{"compound": "Ir4Ni2Hf2B", "space_group": "I4/mmm", "method": "DFT (r2SCAN)", "zz component of the Hf electric-field-gradient tensor in its principal axis system [×10²¹ V/m²]": -9.69, "magnitude of the Hf quadrupole coupling constant [MHz]": 790, "highest Hf NQR frequency [MHz]": 169}
{"compound": "AuTl2KO2", "space_group": "Pnnm", "method": "r2SCAN+rVV10", "zz component of the Au electric-field-gradient tensor in its principal axis system [×10²¹ V/m²]": -47.8, "EFG asymmetry parameter η at the Au site": 0.16, "magnitude of the Au quadrupole coupling constant [MHz]": 632, "highest Au NQR frequency [MHz]": 317}
{"compound": "Ir2TiHfSr", "space_group": "I-4m2", "method": "DFT (r2SCAN)", "zz component of the Ir electric-field-gradient tensor in its principal axis system [×10²¹ V/m²]": -31.9, "EFG asymmetry parameter η at the Ir site": 0.08, "magnitude of the Ir quadrupole coupling constant [MHz]": 630, "highest Ir NQR frequency [MHz]": 315}
{"compound": "ZnAuPt6", "space_group": "P4/mmm", "method": "DFT (r2SCAN)", "zz component of the Au electric-field-gradient tensor in its principal axis system [×10²¹ V/m²]": 1.02, "EFG asymmetry parameter η at the Au site": 0.00, "magnitude of the Au quadrupole coupling constant [MHz]": 13.4, "highest Au NQR frequency [MHz]": 6.71}
{"compound": "Y2AuZn3", "space_group": "Fmmm", "method": "DFT (r2SCAN)", "zz component of the Au electric-field-gradient tensor in its principal axis system [×10²¹ V/m²]": 40.0, "EFG asymmetry parameter η at the Au site": 0.06, "magnitude of the Au quadrupole coupling constant [MHz]": 529, "highest Au NQR frequency [MHz]": 265}
{"compound": "SrSbTe2F", "space_group": "P4/nmm", "method": "r2SCAN+rVV10", "zz component of the Sb electric-field-gradient tensor in its principal axis system [×10²¹ V/m²]": -6.54, "EFG asymmetry parameter η at the Sb site": 0.00}
{"compound": "TiPt2Si", "space_group": "Cmcm", "method": "DFT (r2SCAN)", "zz component of the Pt electric-field-gradient tensor in its principal axis system [×10²¹ V/m²]": 7.61, "EFG asymmetry parameter η at the Pt site": 0.65}
{"compound": "PtRh2Ta", "space_group": "P4/mmm", "method": "DFT (r2SCAN)", "zz component of the Ta electric-field-gradient tensor in its principal axis system [×10²¹ V/m²]": 0.94, "magnitude of the Ta quadrupole coupling constant [MHz]": 71.9, "highest Ta NQR frequency [MHz]": 15.4}
{"compound": "IrTe6I3", "space_group": "R-3c", "method": "r2SCAN+rVV10", "zz component of the Ir electric-field-gradient tensor in its principal axis system [×10²¹ V/m²]": -1.04, "EFG asymmetry parameter η at the Ir site": 0.00, "magnitude of the Ir quadrupole coupling constant [MHz]": 20.6, "highest Ir NQR frequency [MHz]": 10.3}
{"compound": "Au4Cu5Pt", "space_group": "P4/mmm", "method": "DFT (r2SCAN)", "zz component of the Pt electric-field-gradient tensor in its principal axis system [×10²¹ V/m²]": 7.72, "EFG asymmetry parameter η at the Pt site": 0.00}
{"compound": "Pt6MnHf", "space_group": "P4/mmm", "method": "DFT (r2SCAN)", "zz component of the Hf electric-field-gradient tensor in its principal axis system [×10²¹ V/m²]": -2.03, "magnitude of the Hf quadrupole coupling constant [MHz]": 165, "highest Hf NQR frequency [MHz]": 35.4}
{"compound": "Zn8Cu3Pt2", "space_group": "C2/m", "method": "DFT (r2SCAN)", "zz component of the Pt electric-field-gradient tensor in its principal axis system [×10²¹ V/m²]": 24.7, "EFG asymmetry parameter η at the Pt site": 0.37}
{"compound": "Pt2ZrScSr", "space_group": "I-4m2", "method": "DFT (r2SCAN)", "zz component of the Pt electric-field-gradient tensor in its principal axis system [×10²¹ V/m²]": -21.9, "EFG asymmetry parameter η at the Pt site": 0.16}
{"compound": "AuCsS", "space_group": "Cmcm", "method": "r2SCAN+rVV10", "zz component of the Au electric-field-gradient tensor in its principal axis system [×10²¹ V/m²]": -56.2, "EFG asymmetry parameter η at the Au site": 0.10}
{"compound": "OsCrLi4O6", "space_group": "C2", "method": "r2SCAN+U", "zz component of the Os electric-field-gradient tensor in its principal axis system [×10²¹ V/m²]": -2.19, "EFG asymmetry parameter η at the Os site": 0.70}
{"compound": "AuPtBa2", "space_group": "P21/m", "method": "DFT (r2SCAN)", "zz component of the Pt electric-field-gradient tensor in its principal axis system [×10²¹ V/m²]": 10.4, "EFG asymmetry parameter η at the Pt site": 0.07, "zz component of the Au electric-field-gradient tensor in its principal axis system [×10²¹ V/m²]": 17.4, "EFG asymmetry parameter η at the Au site": 0.33, "magnitude of the Au quadrupole coupling constant [MHz]": 230, "highest Au NQR frequency [MHz]": 117}